Computed values

- bare Ir(111), surface Ir atom (bonded to 9 Ir, and to C of the adsorbate; 0.2 Å above the adsorbate-free surface's top heavy atom; one of 3 alike) beside intact adsorbed Co(CO)3(NO), coverage 0.98 per nm²: RPBE ΔSCF on r2SCAN+rVV10 geometries (remark: its lab check passed, but had no case like this; at best metastable, as a reacted form is lower) Ir 4f7/2 binding energy (referenced to the Fermi level, calibrated to one measured line) 60.85 eV, ΔBE(Ir 4f7/2) vs. the substrate peak 0.04 eV